First-principles data

At the r2SCAN+SOC level, the Si_{C}× defect (site 3 of 3) in C3 Mo4 Si1 (Pmm2) (simulation box of 32 atoms) shows an electronic DOS in a window of about ±0.4 eV centered on the Fermi energy of 0.355 states/eV per atom.